DFT results

FeNi4 (I4/m, No. 87); time-dependent r²SCAN; main peak position of the TDDFT energy-loss function: 29.1 eV